First-principles data

MS-PBEl gives Pb at the Ru position in B2 TiRu (25% Pb doping) a density of states within about 0.4 eV of the Fermi level of 0.820 states/eV per atom.

r²SCAN predicts that Ag3ScAl2O6 (No. 12) has an onset of strong absorption (10 per μm) of 3.274 eV, a reflectance at 589 nm of 18.25 %, a refractive index at 589 nm of 2.492, an extinction coefficient at 589 nm of 0.002, a refractive index at 193 nm of 1.153 and an extinction coefficient at 193 nm of 1.039.

PET-OMat-S (machine-learned potential) gives Fe2NiSn3 (No. 65) a volume of 17.7 Å³/atom.

r²SCAN+rVV10 predicts that a two-dimensional structure of PbGe2Br6 (No. 12) (2 ML) has a cleavage energy of 0.20 J/m2.

HSE06 gives Ni at the Rh position in Ca2Rh3Pt (No. 166) (1 in every 12 substituted) (remark: doubtful: it includes the strain energy of another functional's geometry) a substitution energy of 0.39 eV.

HSE06 gives the (010) surface of CuGe2P3 (Cc) (11.3 Å film) an electron affinity of 4.69 eV.

PET-OMat-S (machine-learned potential) gives the (001) face of Nb2MoGe6 (No. 21) (13.4 Å thick film) a surface energy of 1.31 J/m2.

LDA gives a neutral vacant Cs site in Cs2CuMnCl6 (No. 139) (30-atom supercell) a net spin moment of the cell of 11 μB and a largest spin moment on one atom of 4.105 μB.

PBEsol predicts that P at the N position (next to 2 Si and 2 Sn) in Sn3GeSi2N8 (No. 160) (1 in every 16 substituted) has a substitution energy of 2.48 eV.

HSE06 gives WZnAl2 (I-4m2) a density of states within about 0.4 eV of the Fermi level of 0.123 states/eV per atom.

r²SCAN-L gives PdPt3P2Te6 (No. 12) a calculated band gap of 0.00 eV.

In the lab, undoped HgTe (F-43m) shows a band gap of 0.0 eV (300 K). rVV10 predicts that Pt substituting for Hg in HgTe (P3221) (1 in 12) has a calculated widest gap near the Fermi level of 0.203 eV and a calculated gap between filled and empty levels of 0.203 eV.

HSE06 gives Pb at the Ir position in Hf2ZrIrN (No. 63) (1 in every 6 substituted) a substitution energy of 2.98 eV.

WC gives Co3Ag (No. 59) (remark: doubtful: it includes the strain energy of another functional's geometry) an energy of formation of 0.35 eV/atom.

PBEsol+DMFT gives the (100) face of TbCo2B2 (No. 139) (3.5 Å thick film) (remark: not the ground state) a largest lasting moment of a d shell in the paramagnet of 0.424 μB, a largest instantaneous moment of a d shell of 1.482 μB and a mass enhancement of the quasiparticles of 1.536.

SCAN+rVV10 predicts that a neutral vacant Ga site (site 3 of 3) in Ga3AlP3As (No. 25) (32-atom cell, μ_i = μ_i(pure element)) (remark: doubtful: it includes the strain energy of another functional's geometry) has a defect formation energy of 4.16 eV.